First-principles data

Task: estimate the rVV10 result for SnTiSSe₃ (space group No. 6).
Answer: bulk modulus B0 29 GPa

Task: estimate the PET-OMat-S (machine-learned potential) result for Co6CdCu2Si3 (space group Cmmm).
Answer: bulk modulus B0 171 GPa

Task: estimate the GGA-PBEsol result for V₂WCr₂ (space group No. 166).
Answer: bulk modulus B0 252 GPa

Q: What does PET-OMat-S (machine-learned potential) give for ScMnIr (space group No. 74) (remark: doubtful: it relaxed to a cell whose proportions differ from the given one's by over 8%)?
A: The bulk modulus B0 is 148 GPa.

Task: estimate the EAM (force field) result for Ta₃Pd₂ (space group No. 139).
Answer: bulk modulus B0 171 GPa

Q: What does PET-OMAD-S (machine-learned potential) give for CaAg₂Al (space group No. 194)?
A: The bulk modulus B0 is 57 GPa.

Q: What does GGA-PBEsol give for Nb₂SSi (space group No. 194)?
A: The bulk modulus B0 is 177 GPa.

Task: estimate the GGA-PBEsol result for Pd2AgSb (space group P4/mmm).
Answer: bulk modulus B0 140 GPa

Q: What does GGA-PBEsol give for Ru₂CoPtNi₂ (space group No. 99)?
A: The bulk modulus B0 is 278 GPa.

Task: estimate the r²SCAN result for FeNi₃S₄ (space group No. 215) (remark: doubtful).
Answer: bulk modulus B0 56 GPa

Q: What does PET-OMat-S (machine-learned potential) give for LiSmAu2P2 (space group P-3m1)?
A: The bulk modulus B0 is 64 GPa.

Q: What does HSE12s give for YTi3N4 (space group P63/mmc)?
A: The bulk modulus B0 is 277 GPa.

Task: estimate the HSE result for La4Ga3FeO12 (space group P-1).
Answer: bulk modulus B0 178 GPa

Task: estimate the r²SCAN result for Zr₂MnSi₂ (space group No. 12).
Answer: bulk modulus B0 162 GPa

Task: estimate the PET-MAD-S 1.6 (machine-learned potential) result for BaAg2ZnPb (space group Imm2).
Answer: bulk modulus B0 44 GPa

Task: estimate the GGA-PBEsol result for Sc₂SbSe (space group No. 166).
Answer: bulk modulus B0 79 GPa

Q: What does MACE-MPA-0 (machine-learned potential) give for Ti₂N₂Se (space group No. 164)?
A: The bulk modulus B0 is 137 GPa.

Q: What does GGA-PBEsol give for CsCdBiBr6 (space group P312)?
A: The bulk modulus B0 is 12 GPa.

Task: estimate the PET-OMat-S (machine-learned potential) result for Cr₄Cd₂CAs (space group No. 164) (remark: not the ground state; doubtful: it relaxed to a cell whose proportions differ from the given one's by over 8%).
Answer: bulk modulus B0 65 GPa

Task: estimate the SevenNet-l3i5 (machine-learned potential) result for Zr4Ti4Ag3Hg (space group I4mm).
Answer: bulk modulus B0 103 GPa

Task: estimate the MACE-MPA-0 (machine-learned potential) result for Y₄Co₃Pt (space group No. 123).
Answer: bulk modulus B0 94 GPa

Task: estimate the PET-OMat-S (machine-learned potential) result for BaLa2Se3 (space group P-3m1).
Answer: bulk modulus B0 53 GPa

Task: estimate the SevenNet-0 (machine-learned potential) result for Mg4SSeTe2 (space group C2/m).
Answer: bulk modulus B0 56 GPa

Task: estimate the r²SCAN result for Hf₆InBi (space group No. 200).
Answer: bulk modulus B0 113 GPa